DFT results

Task: estimate the r²SCAN+rVV10 result for the V_O× defect (site 3 of 3) in ordered Hf0.75Zr0.25O2 (space group C2/m, #12) (36 atoms per supercell, pure elements as reference) (remark: doubtful: it includes the strain energy of another functional's geometry).
Answer: energy of formation 7.37 eV

Task: estimate the DFT-r2SCAN result for a neutral Mg interstitial in Mg3InAlO6 (space group R3m) (33-atom cell, from the pure elements).
Answer: energy of formation 2.18 eV

Q: What does vdW-DF2 give for NaMg2AlS4 (space group I-42m, #121)?
A: The calculated bandgap is 3.14 eV.

Q: What does MS-PBEl give for a (010) film of BeZnS2 (about 12 Å thick ({10-10} on the underlying hexagonal axes), with Te for the outermost S)?
A: The E_vac − E_CBM is 2.72 eV.

Q: What does DFT (LDA) give for the V_Te× defect (next to 3 Mg and 1 Zn) in ordered Mg0.25Cd0.25Zn0.5Te (space group R3m, #160) (32 atoms per supercell, pure elements as reference) (remark: doubtful: it includes the strain energy of another functional's geometry)?
A: The energy of formation is 3.72 eV.

Q: What does DFT-PBEsol give for V4Ru8GaSi3 (space group Pmmm)?
A: The ΔE_f is -0.51 eV/atom.

Task: estimate the DFT (LDA) result for inverse Heusler Mn2CoGe (space group F-43m).
Answer: electronic DOS in a window of about ±0.4 eV centered on the Fermi energy 0.866 states/eV per atom, electron spin polarization in an energy window around E_F 50.01 % and maximum site-projected spin moment 2.407 μ_B

Task: estimate the PBEsol+D3 result for the Bi_Se defect in Cu3AsSe4 (space group I-42m, #121) (1/16 substitution).
Answer: electronic DOS in a window of about ±0.4 eV centered on the Fermi energy 0.421 states/eV per atom

Q: What does DFT-HSE06 give for Sc2InN3 (space group I4/mmm, #139)?
A: The length of lattice vector a is 3.208 Å, the lattice parameter c is 13.67 Å, the D_calc is 5.824 g/cc, the average nearest-neighbor distance is 2.227 Å and the average distance d_avg from In to the 6 nearest atoms is 2.291 Å.

Q: What does r²SCAN+SOC give for LaZnSi (space group P63/mmc)?
A: The electronic DOS in a window of about ±0.4 eV centered on the Fermi energy is 0.564 states/eV per atom.

Q: What does AM05 give for Zr2TiNi (space group P4mm, #99)?
A: The lowest zone-center optical phonon frequency (negative if imaginary) is 117.8 cm⁻¹.

Q: What does mBEEF give for a neutral Pd-on-Mg antisite in MgZrPd (space group P31m) (27-atom cell, from the pure elements) (remark: doubtful: it includes the strain energy of another functional's geometry)?
A: The energy of formation is -0.80 eV.

Task: estimate the MVS result for ZrTa2(10-10) (space group P63/mmc, #194) (14.4 Å slab).
Answer: electronic DOS in a window of about ±0.2 eV centered on the Fermi energy 1.439 states/eV per atom

Task: estimate the DFT-r2SCAN result for the V_Ba× defect in BaScB2O6 (space group R-3, #148) (supercell size: 40 atoms).
Answer: average outward displacement of the defect's nearest neighbors 0.061 Å and greatest distance moved by any host atom 0.166 Å

Q: What does r²SCAN+SOC give for ScW (space group P4/nmm)?
A: The electronic DOS in a window of about ±0.2 eV centered on the Fermi energy is 0.759 states/eV per atom and the average Fermi velocity is 3.286 10⁵ m/s.

Q: What does r²SCAN+D3(BJ) give for the C_O defect in La5Sn3O (space group P63/mcm, #193) (1/4 substitution)?
A: The substitutional energy is 5.38 eV.

Task: estimate the DFT-HSE06 result for NaMgCuF6 (space group P312, #149).
Answer: calculated largest gap near E_F 4.952 eV, calculated ε(lowest unoccupied) − ε(highest occupied) 4.147 eV and maximum site-projected spin moment 1.300 μ_B

Task: estimate the MS-B86bl result for MoPt2Se4STe (space group P1, #1) (remark: doubtful: it includes the strain energy of another functional's geometry).
Answer: energy of mixing ΔE_mix (reference states: MoPt2Se5Te and MoPt2S5Te, both in space group Cm) 0.834 meV atom⁻¹

Task: estimate the DFT-HSE06 result for a (110)-oriented slab of K2NiO2 (slab thickness of about 11 Å).
Answer: total magnetic moment per atom 0.40 Bohr magnetons per atom

Q: What does DFT-PBEsol give for AlGaTe5 (space group I-4, #82)?
A: The ΔE_f is -0.25 eV/atom.

Task: estimate the N12 result for Zr4FeGa(110) (space group P4/mcc, #124) (9.1 Å slab) (remark: doubtful: it includes the strain energy of another functional's geometry).
Answer: surface energy 1.69 J/m²

Task: estimate the DFT-HSE06 result for the (110) surface of Zr3Au (space group P4/mmm) (6.8 Å film).
Answer: electronic DOS in a window of about ±0.2 eV centered on the Fermi energy 0.910 states/eV per atom

Task: estimate the DFT-HSE06 result for Fe substituting for Si in monoclinic Cu2SiS3 (space group Cc) (1 in 6).
Answer: calculated ε(lowest unoccupied) − ε(highest occupied) 0.000 eV, total magnetic moment per cell 4 μ_B and maximum site-projected spin moment 3.733 μ_B

Task: estimate the r²SCAN+rVV10 result for MnFeB2 (space group Amm2, #38).
Answer: atomic volume 8.2 Å^3/atom